Computed values

* ZnNi3O4 in Pm-3m, temperature: 300: Boltzmann equation in r2SCAN+U mean phonon Γ/ω at 300 K (r2SCAN+U BTE) 2.03 %, coherence fraction κC/κL at 300 K (r2SCAN+U, BTE) 1.56 %
* LiTlS in P4/nmm, temperature: 900, bands: hse06, carriers: electrons, doping: 19: phonons at Γ and the response to a field (r2SCAN) effective PO phonon energy ħω_PO 21 meV
* Ca4ZnSi7 in C2: DFT-r2SCAN net magnetic moment μ 0.00 μB per atom
* NaCoGe2O6 in P-31m, temperature: 300: Boltzmann equation in PET-MAD, on a structure that the potential relaxed and DFT didn't Tr(κL)/3 at 300 K (BTE, ML interatomic potential) 14.69 W m-1 K-1, BTE-calculated κ_latt in the direction of easiest heat flow at 300 K (ML interatomic potential) 21.10 W m-1 K-1, smallest principal value of the MLIP-based BTE lattice thermal conductivity tensor at 300 K 1.88 W m-1 K-1, MLIP-based Boltzmann-transport lattice thermal conductivity anisotropy (highest/lowest direction) at 300 K 11.25, average isotopically pure lattice thermal conductivity at 300 K (BTE, machine-learning potential) 14.98 W m-1 K-1, MLIP-BTE average phonon linewidth normalized by frequency at 300 K 1.39 %
* VO(SO4) (oxovanadium(IV) sulfate) in P4: r2SCAN+U ΔEf -1.91 eV/atom; vs experiment: VO(SO4) (phase not stated): formation enthalpy = -312.5 kcal/mol, or -1.936 eV/atom (298 K)
* Mg2Pd in P6_222, (0001)-oriented surface: DFT-r2SCAN E_vac − EF 4.20 eV
* La2Rh3Ga9 in Cmcm: DFT-r2SCAN net magnetic moment μ 0.00 μB per atom
* Pt2HfS6 in C2/m: r2SCAN+rVV10 computed bandgap 1.38 eV
* BaCdSnP2 in R-3m: r2SCANh ΔEf -0.67 eV/atom
* Nb5SiSb2 in I4/mcm, (110) surface: r2SCAN+rVV10 E_vac − EF 4.36 eV
* V2SiO5 in Fddd: Boltzmann equation in r2SCAN+U (remark: without scattering by spins) r2SCAN+U anisotropy ratio (max/min) of the lattice thermal conductivity at 300 K 2.5, lattice thermal conductivity along the least conductive direction at 300 K (r2SCAN+U) 6.87 W m-1 K-1, Tr(κph)/3 at 300 K from the phonon Boltzmann equation at the r2SCAN+U level 13.20 W m-1 K-1
* CsPbF3 (caesium lead fluoride) in P4mm: r2SCAN+rVV10 mass density 6.03 g/cm³, E_coh 4.04 eV/atom; vs experiment: CsPbF3 (Pm-3m): density = 6 g/cm³
* (NO)(PF5)(PF6) in P1: r2SCAN+rVV10 net magnetic moment μ 0.00 μB per atom
* Mg4BeSe5 in I-4, temperature: 300: r2SCAN+rVV10 phonon thermal conductivity κph in the direction where it is highest, from the Boltzmann equation with r2SCAN at 300 K 16.56 W m-1 K-1, average lattice thermal conductivity κL at 300 K without isotope scattering (Boltzmann transport equation, r2SCAN) 17.23 W m-1 K-1, four-phonon contribution to the total scattering rate of heat-carrying phonons at 300 K (BTE, r2SCAN) 12.2 %, MFP below which phonons contribute 50% of κ_lat at 300 K (r²SCAN, BTE) 165.8 nm, r2SCAN-BTE κl ∥ a at 300 K 16.56 W m-1 K-1, r2SCAN lattice thermal conductivity κL in the b direction at 300 K from the phonon Boltzmann equation 16.56 W m-1 K-1
* CuFeSe2 in P-4m2: DFT-r2SCAN largest atom-resolved magnetic moment 3.43 μ_B, spontaneous magnetization 0.00 T, energy of the lowest non-ferromagnetic order relative to the ferromagnetic state -354 meV per magnetic atom
* W2B (tungsten hemiboride) in I4/mcm: a learned potential, harmonic, on a structure that the potential relaxed and DFT didn't MLIP-predicted lowest ω_opt(Γ) (< 0 if imaginary) -52 cm-1, ω_max(Γ) (MLIP, no LO-TO splitting) 581 cm-1, minimum phonon frequency over cell-doubling q-points with a machine-learned interatomic potential (negative values denote imaginary frequencies) 102 cm-1, wavenumber of the largest imaginary mode from a machine-learned force field (written as negative, 0 if absent) -52 cm-1, maximum phonon frequency (machine-learning potential) 581 cm-1